DFT results

PBEsol gives ScC in Immm an energy of formation of -0.36 eV per atom. r²SCAN+rVV10 predicts that NaSnBr3 in R3c has a volume of 32.4 Å³ per atom.